Computed values

According to r2SCAN+rVV10, Zr(NEtMe)4 adsorbed on bare C54-TiSi2(001) (associative (non-dissociative) adsorption at 0.64 nm⁻²) (remark: the thin slab distorts; the surface is metastable, as it has a lower form; a bond of the surface opens) has a shortest bond from adsorbate Zr to surface Si of 2.70 Å, a shortest bond from adsorbate N to surface Ti of 2.16 Å, a largest change in Zr-N bond length on adsorption of 0.250 Å, a largest change in C-N bond length on adsorption of 0.046 Å and a largest change in C-H bond length on adsorption of -0.015 Å.